Calculated properties

amorphous SiO2 with 4.1 OH per nm², Mo(CO)6 adsorbed on a full inhibitor layer of trimethoxy(propyl)silane (bound by Si(nPr)(OMe)3 + H* → SiC5H13O2* + CH4O; 2.8 per nm²), 1.45 nm² cell, gas at 10 Pa | transition-state theory on optB88-vdW//r2SCAN+rVV10 (remark: not checked against measurements; one patch of a glass that a learned potential made; the slab has a lower form; with estimated vibrations) | log10 of the equilibrium fractional coverage of the molecular (non-dissociated) precursor state at 250 °C, ignoring its reactions: -7.1